DFT results

compound, space group, case, functional, remark, result, measured
orthorhombic Y4Sb3Te, "Pmmm, no. 47", -, r²SCAN+rVV10, -, density 5.99 g/cm³; energy above competing phases 2 meV/atom; cohesive energy 5.02 eV/atom; states at Fermi level 0.25 per eV per atom, -
tetragonal Gd4SiS3, "I4/mmm, no. 139", -, r2SCAN, -, density 6.83 g/cm³; energy above competing phases -17 meV/atom; cohesive energy 5.66 eV/atom; states at Fermi level 0.37 per eV per atom, -
rhombohedral ordered Hf0.75Ti0.25N, "R-3m, no. 166", -, isotropic Eliashberg theory in r²SCAN, -, superconducting temperature by isotropic Eliashberg theory 11.7 K, -
trigonal Ti2V4O9, "P-3c1, no. 165", "temperature: 300, grain: 50, mass of: Ti, mass: 17.0", "Boltzmann equation in r²SCAN+U, with Ti's mass set to 17", -, "mean width of the phonons, as a share of their frequency, at 300 K by the Boltzmann equation in r2SCAN+U, with one element's mass changed 0.96 %; share of the lattice thermal conductivity that is tunnelling between modes at 300 K by the Boltzmann equation in r2SCAN+U, with one element's mass changed 3.33 %; share of the heat-carrying phonons' scattering that is by four-phonon collisions at 300 K by the Boltzmann equation in r2SCAN+U, with one element's mass changed 2.4 %; free path beyond which half of the heat is carried at 300 K by the Boltzmann equation in r2SCAN+U, with one element's mass changed 67.4 nm", -
rhombohedral Y3C, "R-3m, no. 166", spin-orbit: if heavy, r2SCAN, -, "phonon-limited resistivity at 300 K along the best direction 113.15 μΩ cm; ratio of the highest to the lowest resistivity by direction 1.25; phonon-limited resistivity at 77 K by Ziman's formula in r2SCAN, with any correction for spin-orbit coupling 26.45 μΩ cm; rise of the phonon-limited resistivity with temperature at 300 K in r2SCAN, with any correction for spin-orbit coupling 0.353 % per K; Drude lifetime of the electrons at 300 K in r2SCAN, with any correction for spin-orbit coupling 6.6 fs; plasma energy in r2SCAN, with any correction for spin-orbit coupling 2.39 eV", -
hexagonal MnOs3(0001) surface, "P6_3/mmc, no. 194", -, r2SCAN, -, surface energy 2.67 J/m2, -
B2 ScIr(211) surface, -, -, r2SCAN, -, work function 3.49 eV, -
CsLiCrO4, F-43m, -, r2SCAN, -, bulk modulus 39 GPa, -
orthorhombic K2TiO3, "Cmcm, no. 63", -, HSE06, -, calculated band gap 5.28 eV, -
monoclinic Sc5As2Se4, "C2/m, no. 12", -, isotropic Eliashberg theory in r²SCAN, -, superconducting temperature by isotropic Eliashberg theory 0.0 K, -
orthorhombic Ba2ZnSb2(110) surface, "Ibam, no. 72", -, r²SCAN+rVV10, -, surface energy 0.56 J/m2, -
ferroelectric LiNbO3, -, -, HSE06, -, calculated least direct gap 5.18 eV; calculated band gap with spin-orbit coupling 5.09 eV; density 4.66 g/cm³; energy above competing phases -27 meV/atom, "smallest direct gap = 4.0 eV (single crystal, 298 K, direct transition), optical gap = 3.78 eV, density = 4.7 g/cm³ (single crystal, Li-deficient)"
hexagonal Ti4Al3(10-12) surface, "P6/mmm, no. 191", -, r2SCAN, -, surface energy 2.11 J/m2, -
hexagonal Ni3InGe2(0001) surface, "P6/mmm, no. 191", no spin, r2SCAN, -, work function 4.82 eV, -
orthorhombic N2O, "Pnma, no. 62", -, r²SCAN+rVV10, -, magnetic moment 0.00 μB/atom, -
monoclinic La3Au8Al3, "C2/m, no. 12", -, r2SCAN, -, density 11.61 g/cm³; energy above competing phases 21 meV/atom; cohesive energy 4.34 eV/atom; states at Fermi level 0.48 per eV per atom, -
orthorhombic MoFe2B4, "Immm, no. 71", "wavelength: 633, thickness: 10", "r²SCAN, from the optical spectrum", -, plasma energy of the free electrons 3.47 eV, -
tetragonal GeVO4, "I4_1md, no. 109", -, r²SCAN+U, -, bulk modulus 259 GPa, -
triclinic Cu2V2O7, "P-1, no. 2", -, r²SCAN+U, -, density 4.22 g/cm³; energy above competing phases 6 meV/atom, "Cu2V2O7 (β (ziesite), C2/c): density = 3.869 g/cm³ (calculated from X-ray cell)"
tetragonal BaPb6Sn2, "P4/mmm, no. 123", -, r²SCAN with the coupling to phonons, -, Sommerfeld coefficient γ in r2SCAN 16.15 mJ/(mol K²), -
tetragonal Cs2CdSnTe4, "I-42m, no. 121", -, r2SCAN, -, density 5.15 g/cm³; energy above competing phases -15 meV/atom; cohesive energy 2.67 eV/atom, -
cubic TaPd3, "Pm-3m, no. 221", -, r2SCAN, the magnetic order is undecided, magnetic moment 0.23 μB/atom, -
tetragonal CuGa3P2Se2, "P-4m2, no. 115", -, r²SCAN+rVV10, -, bulk modulus 81 GPa, -
monoclinic Ni3RuSi4, "Pm, no. 6", -, G0W0 from r²SCAN, -, lifetime of electrons at 2 eV by G0W0 9.4 fs; inelastic mean free path of electrons at 2 eV by G0W0 5.4 nm; inelastic mean free path of electrons at 5 eV by G0W0 1.8 nm; lifetime of holes at 2 eV by G0W0 9.5 fs; inelastic mean free path of holes at 2 eV by G0W0 1.1 nm, -
Er3Co2Ge4, C2/m, (20-3) surface, r2SCAN, -, surface energy 1.24 J/m2, -
Al2S3, R-3c, -, Boltzmann equation in r²SCAN, -, "share of the lattice thermal conductivity that is tunnelling between modes at 300 K by the Boltzmann equation in r2SCAN 4.64 %; ratio of the lattice thermal conductivity in r2SCAN at 300 K in the best direction to that in the worst 1.36; lattice thermal conductivity in r2SCAN at 300 K in the worst direction 9.37 W/(m K); mean width of the phonons, as a share of their frequency, in r2SCAN at 300 K 1.2 %; mean lattice thermal conductivity at 300 K by the Boltzmann equation in r2SCAN 10.51 W/(m K)", -
trigonal Mn3Si2Se6(0001) surface, "P-31c, no. 163", -, r2SCAN, -, surface energy 0.34 J/m2, -
orthorhombic GdCrO3(121) surface, -, -, r2SCAN, -, ionization potential 5.06 eV, -
tetragonal SrTi2Bi2O, "P4/mmm, no. 123", -, PBEsol, -, magnetic moment 0.00 μB/atom, -
cubic CsPbF3, Pm-3m, -, r²SCAN+rVV10, -, bulk modulus 49 GPa, -
rhombohedral Cu3TaTe3S, "R3m, no. 160", -, the Bethe-Salpeter equation for an X-ray absorption spectrum (on r²SCAN's bands), -, cross-section at the first peak of the S K edge by the Bethe-Salpeter equation 0.32 Mb, -
tetragonal Y5SiS4, "I4/m, no. 87", -, "r²SCAN, from the Fermi surface", -, mean plasma frequency 4.85 eV, -